First-principles data

DFT (r2SCAN) predicts that RbZn4TlSb4 in I4 has a net magnetic moment μ of 0.0 μB per atom.
DFT (r2SCAN) predicts that Ti2TcRu in Fm-3m has a net magnetic moment μ of 0.0 μB per atom.
DFT-PBE gives Nb2Ru5SnB2 in P4/mbm a net magnetic moment μ of 0.0 μB per atom.
r2SCAN+rVV10 gives BiMgO2Cl in Amm2 a net magnetic moment μ of 0.0 μB per atom.
DFT (r2SCAN) predicts that L21 Ni2TiSn has a net magnetic moment μ of 0.0 μB per atom.
DFT (r2SCAN) gives K3LiBe7F18 in P-1 a net magnetic moment μ of 0.0 μB per atom.
DFT (r2SCAN) predicts that Co2Ni2PtBe in P4/mmm (remark: the magnetic order is undecided) has a net magnetic moment μ of 0.0 μB per atom.
hybrid DFT (HSE06) gives KAlO2 in I-42d a net magnetic moment μ of 0.0 μB per atom.
DFT (r2SCAN) predicts that Mn2IrIn in P4/mmm has a net magnetic moment μ of 0.0 μB per atom.
DFT-PBE gives MgIn2Cl4 in I-42d a net magnetic moment μ of 0.0 μB per atom.
DFT-PBE gives perovskite CaMnO3 in Pnma a net magnetic moment μ of 0.0 μB per atom.
DFT-PBE gives Sr3Si5 in P-62m a net magnetic moment μ of 0.0 μB per atom.
DFT (r2SCAN) predicts that Ti2MnCu in P4/nmm has a net magnetic moment μ of 0.0 μB per atom.
r2SCAN+rVV10 predicts that NaPaF6 in P4_2/m has a net magnetic moment μ of 0.0 μB per atom.
hybrid DFT (HSE06) predicts that Ba2SF2 in P-3m1 has a net magnetic moment μ of 0.0 μB per atom.
DFT (r2SCAN) gives RbNbF6 in R-3 a net magnetic moment μ of 0.0 μB per atom.
DFT-PBE predicts that Li3NbSe4 in P-43m has a net magnetic moment μ of 0.0 μB per atom.
r2SCAN+U predicts that Cu4CrBr6Cl in F-43m has a net magnetic moment μ of 0.2 μB per atom.
DFT (r2SCAN) gives RbAsF6 in R-3 a net magnetic moment μ of 0.0 μB per atom.
r2SCAN+rVV10 predicts that Zn2GaZr2N5 in R3m has a net magnetic moment μ of 0.0 μB per atom.
DFT (r2SCAN) predicts that Ca2PtIn in Fm-3m has a net magnetic moment μ of 0.0 μB per atom.
r2SCAN+rVV10 predicts that CrPSe3 in P2_1/m has a net magnetic moment μ of 0.6 μB per atom.
r2SCAN+rVV10 gives Ag3VO4 in R3m a net magnetic moment μ of 0.0 μB per atom.
DFT (r2SCAN) predicts that LiBa2InS4 in C2 has a net magnetic moment μ of 0.0 μB per atom.